Computed values

According to DFT (r2SCAN), Ca₆Mg₂₃ in Fm3̄m, cubic has a nearest neighbours (Mg–Mg) of 2.97 Å and a nearest neighbours (Ca–Mg) of 3.57 Å. At the DFT (r2SCAN) level, SrNb3O7N in Cm shows an electron mass (along b) of 0.66 m_e. According to DFT (r2SCAN), Sc₂Rh₆C in Fm3̄m, cubic has a states at the Fermi level per eV per atom of its element (Sc 3d) of 0.19, a states at the Fermi level per eV per atom of its element (Rh 4d) of 0.67 and a states at the Fermi level per eV per atom of its element (C 2p) of 0.11. According to r²SCAN+U, TlTiVF6 in C2/c has a field gradient Vzz (V) of 1.31 ×10²¹ V/m², a field gradient's asymmetry (V) of 0.18, a quadrupole coupling size (V) of 1.64 MHz and a highest NQR line (V) of 0.351 MHz. According to DFT (r2SCAN), RhPdGe in F4̄3m, cubic has a nearest neighbours (Pd–Ge) of 2.49 Å and a nearest neighbours (Rh–Ge) of 2.49 Å. At the r²SCAN+rVV10 shifted to the HSE06 gap level, Fr2TaSCl5 in I4mm shows a refractive index at long wavelengths of 1.91, an electronic permittivity of 3.66, a refractive index at 589 nm of 1.98, a birefringence at long wavelengths of 0.146, a birefringence at 589 nm of 0.190 and a Abbe number of 18. At the r²SCAN shifted to the HSE06 gap level, SrCl2F2 in C2/m shows a refractive index at 589 nm (along b) of 1.48, a refractive index at 589 nm (at 28° from a) of 1.49 and a refractive index at 589 nm (at 38° from c) of 1.89. According to DFT (r2SCAN), BaSnF₄ in Cmcm, orthorhombic has a field gradient Vzz (Ba) of -8.73 ×10²¹ V/m², a field gradient's asymmetry (Ba) of 0.34, a quadrupole coupling size (Ba) of 49.8 MHz, a highest NQR line (Ba) of 25.4 MHz, a field gradient Vzz (Sn) of -25.9 ×10²¹ V/m² and a field gradient's asymmetry (Sn) of 0.16.